compound  case  method  remark  thermodynamic transition level ε(+1/0) relative to the valence band maximum of amorphous HfO$_{2}$ [eV]  E$_{C}$ − E$_{t}$ (+1/0, a-HfO$_{2}$) [eV]  thermodynamic transition level ε(+1/0) relative to the valence band maximum of amorphous Al$_{2}$O$_{3}$ [eV]  E$_{C}$ − E$_{t}$ (+1/0, a-Al$_{2}$O$_{3}$) [eV]
Al_Hf near the a-HfO$_{2}$/a-Al$_{2}$O$_{3}$ interface  within a-HfO$_{2}$, 1.1 Å beyond interface 2, first shell of 6 O  HSE  one site in one model; a metastable level; includes a wider rearrangement of the stack; involves a charge at which the stack's own anions bond to each other; not converged with the cell's size; this method missed its lab check  1.19  4.37  0.94  4.50